When a nearest-neighbor As<sub>N</sub>–Ca<sub>Ga</sub> pair in wurtzite gallium mononitride (charge 0, spin 1/2, about C3v symmetry, nucleus: N with 4 Ga at 1.94 to 1.97 Å, 3.18 Å from the atom with the most spin, mean of 3 alike) is calculated with PBEsol on HSE06 geometries, the ¹⁴N isotropic hyperfine coupling constant is 6.35 MHz, the nitrogen-14 anisotropic hyperfine parameter (A∥ − a)/2 is 3.14 MHz, the quadrupolar coupling constant C<sub>Q</sub> for nitrogen-14 is 0.49 MHz and the ∫(ρ↑ − ρ↓) dV over the atom's Voronoi cell is 0.062 electrons.
We ran PBEsol on HSE06 geometries on a nearest-neighbor Si<sub>B</sub>–Vac<sub>N</sub> pair in c-boron nitride (charge +1, spin 1/2, about Cs symmetry, nucleus: N with 4 B at 1.52 to 1.56 Å, 1.52 Å from the atom with the most spin, mean of 2 alike) and found that its ¹⁴N isotropic hyperfine coupling constant is 8.53 MHz, its nitrogen-14 anisotropic hyperfine parameter (A∥ − a)/2 is 2.22 MHz, its quadrupolar coupling constant C<sub>Q</sub> for nitrogen-14 is 0.17 MHz and its ∫(ρ↑ − ρ↓) dV over the atom's Voronoi cell is 0.038 electrons.
We ran r²SCAN on HSE06 geometries on Mo<sub>Al</sub> in wurtzite aluminium nitride (charge 0, spin 1/2, about Cs symmetry, nucleus: N with 3 Al at 1.87 Å and 1 Mo at 2.22 Å, 2.22 Å from the atom with the most spin) (remark: the ground state is unsure; in a test radical the isotropic part was over 25% off the all-electron value) and found that its ¹⁴N isotropic hyperfine coupling constant is -0.84 MHz and its nitrogen-14 anisotropic hyperfine parameter (A∥ − a)/2 is 1.35 MHz.
We ran hybrid DFT (HSE06) on Pd<sub>Si</sub> in β-trisilicon tetranitride in P6<sub>3</sub>/m (charge 0, spin 1, about C1 symmetry, nucleus: N with 2 Si at 1.71 to 1.72 Å and 1 Pd at 1.88 Å, 1.88 Å from the atom with the most spin) (remark: the ground state is unsure) and found that its ¹⁴N isotropic hyperfine coupling constant is 8.15 MHz, its nitrogen-14 anisotropic hyperfine parameter (A∥ − a)/2 is 6.44 MHz, its quadrupolar coupling constant C<sub>Q</sub> for nitrogen-14 is 2.51 MHz, its quadrupole asymmetry parameter is 0.46, its ∫(ρ↑ − ρ↓) dV over the atom's Voronoi cell is 0.312 electrons and its N<sub>s</sub>↑ − N<sub>s</sub>↓ in the atom's PAW sphere is 0.009 electrons.